DFT results

r2SCAN+rVV10 predicts that orthorhombic Rb₂Se₃ (space group Cmc2₁) has an average Rb vibrational frequency ωav of 75 cm-1 and an average Se vibrational frequency ωav of 118 cm-1. r2SCAN predicts that MgTiIn2 (space group P4/mmm) has an average Mg vibrational frequency ωav of 222 cm-1, an average Ti vibrational frequency ωav of 174 cm-1 and an average In vibrational frequency ωav of 111 cm-1. r2SCAN gives monoclinic RbCO₂N₄ (space group C2/c) an average Rb vibrational frequency ωav of 71 cm-1, an average C vibrational frequency ωav of 904 cm-1, an average O vibrational frequency ωav of 467 cm-1 and an average N vibrational frequency ωav of 734 cm-1. r2SCAN+rVV10 gives tetragonal Ba₄HfAs₄ (space group P4₂/nmc) an average Ba vibrational frequency ωav of 78 cm-1, an average Hf vibrational frequency ωav of 130 cm-1 and an average As vibrational frequency ωav of 129 cm-1. r2SCAN gives Ca2TaN3 (space group Cmc21) an average Ca vibrational frequency ωav of 228 cm-1, an average Ta vibrational frequency ωav of 182 cm-1 and an average N vibrational frequency ωav of 500 cm-1. r2SCAN+rVV10 predicts that BaCaMnTe3 (space group Pnma) has an average Ba vibrational frequency ωav of 82 cm-1, an average Ca vibrational frequency ωav of 116 cm-1, an average Mn vibrational frequency ωav of 164 cm-1 and an average Te vibrational frequency ωav of 90 cm-1. r2SCAN gives MnP-type NiGe an average Ni vibrational frequency ωav of 192 cm-1 and an average Ge vibrational frequency ωav of 179 cm-1. r2SCAN gives orthorhombic Y₂Ru₂Al (space group Immm) an average Y vibrational frequency ωav of 128 cm-1, an average Ru vibrational frequency ωav of 115 cm-1 and an average Al vibrational frequency ωav of 260 cm-1. r2SCAN+rVV10 predicts that tetragonal Ba₂Ca₂BiPO (space group I4mm) has an average Ba vibrational frequency ωav of 82 cm-1, an average Ca vibrational frequency ωav of 185 cm-1, an average Bi vibrational frequency ωav of 77 cm-1, an average P vibrational frequency ωav of 177 cm-1 and an average O vibrational frequency ωav of 300 cm-1. r2SCAN+rVV10 gives In2SiTe (space group I-42d) an average In vibrational frequency ωav of 106 cm-1, an average Si vibrational frequency ωav of 300 cm-1 and an average Te vibrational frequency ωav of 103 cm-1. Experimentally, RbCoF3 (Pm-3m) has a Debye temperature of 397.3 K (perovskite (cubic), 295 K, from elastic constants, from room-temperature elastic constants, Hill average). r2SCAN+U predicts that cubic RbCoF₃ (space group Pm3̄m) has a ⟨ωph⟩ of 217 cm-1, a first-moment Debye temperature of 416 K, a largest frequency gap in the phonon band structure of 0 cm-1, a phonon zero-point energy EZP of 40.3 meV/atom and a cV(298 K) of 0.557 J/g·K. r2SCAN gives tetragonal CaMg₂MnSe₄ (space group I4/mmm) an average Ca vibrational frequency ωav of 202 cm-1, an average Mg vibrational frequency ωav of 172 cm-1, an average Mn vibrational frequency ωav of 120 cm-1 and an average Se vibrational frequency ωav of 128 cm-1.